With r2SCAN, we obtain for FeGeOTe (P212121) an average volume of iron atoms by Bader partitioning of 12.6 Å^3, an average volume of germanium atoms by Bader partitioning of 19.8 Å^3, an average volume of oxygen atoms by Bader partitioning of 14.8 Å^3 and an average volume of tellurium atoms by Bader partitioning of 35.6 Å^3.
Calculations on CuFe2Rh3 (P4/mmm, No. 123) with r2SCAN yield a Drude plasma energy ħΩ_p of 5.20 eV, a √⟨v_F²⟩ of 5.92 ×10⁵ m/s, a ρ0λ product of 13.4 ×10⁻¹⁶ Ω m², a lowest Drude plasma frequency of 4.99 eV, a largest principal plasma frequency of 5.30 eV and a resistivity × MFP along the best axis of 12.3 ×10⁻¹⁶ Ω m².
Calculations on LaScZn2 (P4/mmm, No. 123) with r2SCAN yield a magnetization M of 0.13 μB per atom.
With r2SCAN, we obtain for the 119Sn Mössbauer spectrum of Na2USnCl8 (P2/m) a Sn Mössbauer shift δ (w.r.t. CaSnO3 or SnO2) of 4.31 mm/s, a ΔEQ(Sn) of 1.37 mm/s, a zz component of the Sn electric-field-gradient tensor in its principal axis system of -16.4 ×10²¹ V/m² and an asymmetry parameter η of the Sn EFG tensor of 0.20.
With r2SCAN, we obtain for Rh4Sn3Sr2Zn (P-4m2, No. 115) a magnitude of the Zn quadrupole coupling constant of 6.08 MHz and a frequency of the uppermost Zn NQR line of 1.82 MHz.
With r2SCAN, we obtain for MnPd4Zn3 (Pmmm, No. 47) a magnetic moment at the Mn site of 4.16 Bohr magnetons.
Calculations on BF4Ga (Pnma, No. 62) with r2SCAN yield a calculated direct gap Eg^dir of 5.38 eV.
With r2SCAN, we obtain for Ti4SbN2S (P-6m2) a magnitude of the N quadrupole coupling constant of 0.123 MHz, a frequency of the uppermost N NQR line of 0.092 MHz, a zz component of the S electric-field-gradient tensor in its principal axis system of 2.81 ×10²¹ V/m², an asymmetry parameter η of the S EFG tensor of 0.00, a magnitude of the S quadrupole coupling constant of 4.71 MHz and a frequency of the uppermost S NQR line of 2.36 MHz.